DFT results

* Heusler HfPd2Sn: r2SCAN-L ΔH_f -0.64 eV per atom
* Ag2Cu3Al2 (C2/m, No. 12), -3% uniaxial strain along [001], other dimensions held: HSE06 calculated energy gap 0.00 eV
* GeSi9 (Imm2, No. 44): PBEsol hole effective mass m_h* harmonically averaged over directions 0.207 m_0, polycrystalline shear modulus in the Voigt-Reuss-Hill approximation 60.87 GPa, Young's modulus E in the Hill approximation 149.4 GPa, Hill-averaged Poisson ratio 0.227, Vickers hardness predicted by an empirical model 9.191 GPa
* SrTiPt2Ga (I-4m2, No. 119), -1.5% biaxial strain in the (001) plane: PBEsol near-Fermi-level density of states (DOS, window half-width ≈ 0.2 eV) 0.960 states/eV per atom, E_strained − E_unstrained 3.390 meV per atom, direction-averaged in-plane stress σ_ip (positive for tension) -1.987 GPa
* B2 BaTe, -1.5% biaxial strain in the (001) plane: PBEsol E_strained − E_unstrained 5.200 meV per atom, direction-averaged in-plane stress σ_ip (positive for tension) -1.492 GPa
* Sc3ZrCu2 (P4/mmm, No. 123): HSE06 ΔH_f -0.17 eV per atom
* Ba2RuRhGe2 (P-4m2, No. 115), +0.5% uniaxial strain along [100]: PBEsol near-Fermi-level density of states (DOS, window half-width ≈ 0.2 eV) 0.591 states/eV per atom, E_strained − E_unstrained 0.184 meV per atom, uniaxial stress σ (positive in tension) 0.482 GPa
* Y3Zn2Ga (P-3m1, No. 164): r²SCAN ΔH_f -0.51 eV per atom
* Rb2TeSOF4 (Cm, No. 8): r2SCAN+D4 mean atomic volume 19.8 Å3/atom
* MoGeC2 (P3m1, No. 156): HSE06 calculated energy gap 0.00 eV
* Sc3AlSi2 (Immm), +3.38% shear strain between [100] and [010]: SevenNet-0 (machine-learned potential) lowest optical phonon frequency at Γ (imaginary shown as negative) 106.0 cm⁻¹
* La3AlC (Pm-3m, No. 221): SevenNet-l3i5 (machine-learned potential) (remark: without LO-TO splitting) highest optical phonon frequency at Γ 150 cm⁻¹
* Ba2ZnSi (R3m, No. 160), on the lattice of Ba2AuSi: r²SCAN basal-plane ρλ 45.16 10⁻¹⁶ Ω m², ρ_0 × λ (∥ c) 77.30 10⁻¹⁶ Ω m²
* NaTlTe2 (R-3m, No. 166): HSE06 calculated energy gap 0.00 eV
* K2SrCdBiSb (I2_12_12_1, No. 24): r²SCAN ΔH_f -0.71 eV per atom
* CsOsF6 (R-3, No. 148), -1.5% uniaxial strain along [1-100]: HSE06 (remark: without LO-TO splitting) highest optical phonon frequency at Γ 693 cm⁻¹